DFT results

Within r²SCAN, orthorhombic Pd3Ta in Pmmn, orthorhombic (in the unit cell of TaNi3) (remark: without LO-TO splitting) is found to have a highest phonon wavenumber at q = 0 (without LO–TO splitting) of 357 1/cm.
CsBaBr3 in I4/mcm was studied in LDA (remark: without LO-TO splitting), where its highest phonon wavenumber at q = 0 (without LO–TO splitting) equals 159 1/cm.
Within SevenNet-0 (machine-learned potential), monoclinic In2AuAg3La2Mg2 in C2, monoclinic (in the unit cell of Mg2La2Ag3AuAl2) (remark: without LO-TO splitting) is found to have a highest phonon wavenumber at q = 0 (without LO–TO splitting) of 236 1/cm.
Al4PSb3 in P3m1 was studied in GGA-PBEsol (remark: without LO-TO splitting), where its highest phonon wavenumber at q = 0 (without LO–TO splitting) equals 412 1/cm.
Within SevenNet-0 (machine-learned potential), rhombohedral Co2RhLa in R-3m, rhombohedral (remark: without LO-TO splitting) is found to have a highest phonon wavenumber at q = 0 (without LO–TO splitting) of 201 1/cm.
Within LDA, triclinic IBr3 in P-1, triclinic (pressure: 1 GPa) (remark: without LO-TO splitting) is found to have a highest phonon wavenumber at q = 0 (without LO–TO splitting) of 218 1/cm.
tetragonal Cd2AsI in I-42d, tetragonal was studied in GGA-PBEsol (remark: without LO-TO splitting), where its highest phonon wavenumber at q = 0 (without LO–TO splitting) equals 245 1/cm.
Within PET-OMat-S (machine-learned potential), tetragonal In2CuAgTe4 in I-42m, tetragonal ((001) plane strained biaxially by +1%) (remark: without LO-TO splitting) is found to have a highest phonon wavenumber at q = 0 (without LO–TO splitting) of 161 1/cm.